PW91 gives Ti3Co5 (Im-3m) a DOS near EF (about ±0.2 eV) of 1.414 states/eV per atom, a spin polarization around the Fermi energy of -52.53 % and a largest atomic spin magnetic moment of 0.797 Bohr magnetons.
Stillinger-Weber (force field) predicts that Cd2SeTe (R3m) has an average volume per atom of 31 Å³/atom.
GGA-PBEsol gives YNi2B2C (I4/mmm, no. 139) (biaxial ε∥ = -1.5%, (110) plane) a DOS near EF (about ±0.2 eV) of 0.431 states/eV per atom, a strain energy per atom of 5.937 meV per atom and a mean in-plane normal stress in the tension-positive convention of -6.197 GPa.
PBE+D2 predicts that V2CN (P4/mmm) (-1.6% biaxial strain in the (110) plane) has a computed E_gap of 0.0 eV.
MACE-MPA-0 (machine-learned potential) predicts that Mg2Sn2HfO8 (C2/m) (remark: without LO-TO splitting) has a top zone-centre optical mode of 666 cm⁻¹.
GGA-PBEsol gives AgAu2N (P4/mmm) an average volume per atom of 19 Å³/atom.
GGA-PBEsol predicts that ordered Ga0.5Al0.5Sb0.25As0.75 (Amm2, no. 38) (remark: without LO-TO splitting) has a top zone-centre optical mode of 362 cm⁻¹.
GGA-PBEsol gives HfTaMoC3 (P-3m1, no. 164) (P-3m1 atomic arrangement with 33% mixed pairs) an average volume per atom of 11 Å³/atom.
PET-OMAD-S (machine-learned potential) gives Si6C5Ge (Cm, no. 8) (biaxial ε∥ = +0.5%, (001) plane) an average volume per atom of 12 Å³/atom.
GGA-PBEsol predicts that K2SnWO6 (P4/mmm, no. 123) has an average volume per atom of 13 Å³/atom.
GGA-PBEsol gives ordered TlSe0.125S0.5Te0.375 (Cmm2, no. 35) an average volume per atom of 28 Å³/atom.
GGA-PBEsol predicts that SiGe (Imm2) (-1% biaxial strain in the (001) plane) has a largest Si–ligand distance in the first coordination shell of 2.420 Å and an out-of-plane strain normal to (001) of 0.733 %.
PBE0@PBE gives ordered KNaSi0.25Ge0.75As2 (C2, no. 5) (biaxially strained by -3.6% in the (001) plane, cell otherwise fixed) a computed E_gap of 2.1 eV.
GGA-PBEsol predicts that ordered K0.5Li0.5TaO3 (Amm2, no. 38) (remark: doubtful: it includes the strain energy of another functional's geometry) has an E_form of -2.7 eV atom⁻¹.
GGA-PBE predicts that Pb3CdS4 (R-3m) has an a-axis length of 4.159 Å, a c lattice constant of 40.70 Å, a volumetric mass density of 7.046 g/cc, a mean distance to the closest neighbouring atom of 2.916 Å, a smallest first-neighbour distance of lead of 2.981 Å and a largest Pb–ligand distance in the first coordination shell of 2.995 Å.
GGA-PBEsol gives a two-dimensional structure of PtZrS4 an ionization potential of 6.0 eV.